Computed values

Task: estimate the PBE+D3(BJ) result for In4AuAg3N4I4 (C2, no. 5).
Answer: mixing enthalpy with respect to I212121 AgInNI and I212121 AuInNI -3.464 meV/atom